When the band of the Al-O stretch of OH bonded to two Al and Ru (one mode per cell) at the reacting site after the step O-H* + RuCp2 → O-Ru(C5H5)* + CpH on hydroxylated α-Al2O3(0001) (15.3 bridging OH/nm²) (1.4 nm² supercell) is calculated with GGA-PBEsol (remark: such values missed their lab check in r2SCAN+rVV10; the product may have lower forms; less sure, as it couples to atoms that were held), the harmonic vibrational frequency is 645 1/cm.
When a substitutional Sn impurity at the Ga site complexed with a substitutional Zn impurity at the Ga site in β-Ga2O3 (space group #12) (ground-state structure at each charge state q) is calculated with r²SCAN (remark: not checked against measurements), the algebraically smallest eigenvalue of Pij, the elastic dipole tensor, in the 0 charge state (positive if the crystal expands) is 9.7 eV, the middle principal value of the elastic dipole tensor Pij at q = 0 (positive = expands the crystal) is 11.3 eV and the largest eigenvalue of the defect force-dipole tensor at charge 0 (positive when the defect expands the lattice) is 12.3 eV.